DFT results

Pca2_1 Hf₀.₅Zr₀.₅O₂ (101) slab in vacuum (8 cation layers), polar axis c, Hf and Zr in alternate planes, at -3% biaxial strain, bare, faces named by its polarization as cut
functional: LDA on r2SCAN+rVV10 geometries
remark: not checked against measurements; the film left that phase as it relaxed, and what it became depends on the search
(E_slab − N·E_bulk)/(2A), with E_bulk at the same strain as the slab: 2.133 J m⁻²
excess energy over the strain-free bulk monoclinic polymorph (P21/c): 654.3 meV per cation
vacuum level of the positively polarized surface relative to the negatively polarized surface: -0.17 eV

Pca2_1 ZrO₂ (111) slab in vacuum (3 cation layers), c-axis polarization, 4 H₂O added to each side of the slab, in-plane cell area 46 Å²
functional: HSE06 on r2SCAN+rVV10 geometries
remark: not checked against measurements; includes the effect of the field from its faces' net charge
slab energy in excess of the bulk crystal and free H₂O at 0 K, divided by the total area of both surfaces: -0.171 J m⁻²
E_rel w.r.t. monoclinic P21/c bulk and H₂O(g) at 0 K: -18.6 meV per cation

a free-standing (001) film of 2 cation layers cut from antipolar orthorhombic (Pbca) HfO2, indexed on a 10.0 × 5.2 × 5.0 Å cell, bare
functional: LDA on r2SCAN+rVV10 geometries
remark: not checked against measurements; the film left that phase as it relaxed, and what it became depends on the search
surface excess energy per unit area relative to the parent crystal, averaged over both sides: 1.688 J m⁻²
E_rel (reference: bulk monoclinic P21/c): 1399.7 meV per cation
magnitude of the vacuum-level offset between the two faces: 0.00 eV